FeAlSn (I4mm) (constrained to the FeAlGe lattice) was studied in DFT (PBEsol), where its bulk modulus equals 249 GPa.
Within MACE-MPA-0 (machine-learned potential), MnV2B4 (Immm) is found to have a bulk modulus of 263 GPa.
Within EAM (force field), Pt5Cu (P-6m2) is found to have a bulk modulus of 229 GPa.
Within r2SCAN meta-GGA, SnTe2 (Fd-3m) is found to have a bulk modulus of 24 GPa.
In3Al4AsSb6 (R3m) was studied in PET-OMAD-S (machine-learned potential), where its bulk modulus equals 49 GPa.
Al2SbAs (R-3m) was studied in SOGGA, where its bulk modulus equals 58 GPa.
Sr4HgPb2 (R-3m) was studied in DFT (PBEsol), where its bulk modulus equals 28 GPa.
Within PET-OMat-S (machine-learned potential), CuAlSe2 (P42/m) is found to have a bulk modulus of 11 GPa. Experimentally, CuAlSe2 (chalcopyrite, I-42d) has a bulk modulus of 84 GPa.
Ba2SnBi5 (I4mm) (on the lattice of Ba2AlBi5) was studied in r2SCAN meta-GGA, where its bulk modulus equals 38 GPa.
Within SevenNet-0 (machine-learned potential), BaAl2ZrO6 (P4/mmm) is found to have a bulk modulus of 200 GPa.
Within MACE-MPA-0 (machine-learned potential), bilayer Ruddlesden–Popper La3Co2O7 is found to have a bulk modulus of 131 GPa.
Within PET-OMat-S (machine-learned potential), TaNbTi4Mo2 (P-4m2) is found to have a bulk modulus of 148 GPa.